Computed values

Q: What does DFT-PBEsol give for VRe [Pm-3m]?
A: The phonon-limited electrical resistivity at room temperature in the lowest-resistivity direction is 9.22 μΩ cm, the ratio of the largest to the smallest principal resistivity is 1.00 and the 300 K nanowire resistivity for a square cross section 8 nm on a side is 21.3 μΩ cm.

Task: estimate the DFT-PBEsol result for NbP [P-6m2].
Answer: phonon-limited electrical resistivity at room temperature in the lowest-resistivity direction 16.23 μΩ cm and ratio of the largest to the smallest principal resistivity 1.99

Task: estimate the DFT-PBEsol result for TaC [R-3m].
Answer: phonon-limited electrical resistivity at room temperature in the lowest-resistivity direction 33.66 μΩ cm, ratio of the largest to the smallest principal resistivity 1.45 and 300 K nanowire resistivity for a square cross section 8 nm on a side 44.5 μΩ cm

Task: estimate the DFT-r2SCAN result for Li<sub>2</sub>PdPt [P-3m1].
Answer: phonon-limited electrical resistivity at room temperature in the lowest-resistivity direction 3.22 μΩ cm, ratio of the largest to the smallest principal resistivity 3.66, electrical resistivity due to phonon scattering at 77 K, calculated with Ziman's formula and the r2SCAN functional 0.70 μΩ cm, phonon-limited temperature coefficient of resistivity α (r2SCAN, 300 K) 0.36 % per K, Drude momentum relaxation time at room temperature calculated with r²SCAN 27.6 fs and r2SCAN plasma frequency 6.46 eV

Task: estimate the DFT-PBEsol result for CuAl2-type Fe<sub>2</sub>B.
Answer: phonon-limited electrical resistivity at room temperature in the lowest-resistivity direction 10.11 μΩ cm, mean spin polarization of the phonon-limited electrical conductivity 48 %, abs(mean current spin polarization), e–ph scattering only 48 % and maximum spin polarization of the phonon-limited current over all directions 54 %

Q: What does DFT-PBEsol give for Ca<sub>2</sub>Pt [Fm-3m]?
A: The phonon-limited electrical resistivity at room temperature in the lowest-resistivity direction is 12.36 μΩ cm, the ratio of the largest to the smallest principal resistivity is 1.00, the phonon-limited electrical resistivity at 77 K from the Ziman formula is 2.39 μΩ cm, the phonon-limited (1/ρ)(dρ/dT) at room temperature is 0.35 % per K, the Drude relaxation time at room temperature is 57.4 fs and the PBEsol plasma energy is 2.63 eV.

Q: What does DFT-r2SCAN give for RbKCu<sub>4</sub>Si<sub>2</sub> [R-3m]?
A: The phonon-limited electrical resistivity at room temperature in the lowest-resistivity direction is 13.29 μΩ cm, the ratio of the largest to the smallest principal resistivity is 86.46, the electrical resistivity due to phonon scattering at 77 K, calculated with Ziman's formula and the r2SCAN functional is 3.82 μΩ cm, the phonon-limited temperature coefficient of resistivity α (r2SCAN, 300 K) is 0.35 % per K, the Drude momentum relaxation time at room temperature calculated with r²SCAN is 9.3 fs and the r2SCAN plasma frequency is 5.15 eV.

Task: estimate the DFT-PBEsol result for Pd<sub>4</sub>Cu<sub>3</sub>In [Im-3m].
Answer: phonon-limited electrical resistivity at room temperature in the lowest-resistivity direction 4.40 μΩ cm, ratio of the largest to the smallest principal resistivity 1.00, phonon-limited electrical resistivity at 77 K from the Ziman formula 0.84 μΩ cm, phonon-limited (1/ρ)(dρ/dT) at room temperature 0.35 % per K, Drude relaxation time at room temperature 54.2 fs and PBEsol plasma energy 4.53 eV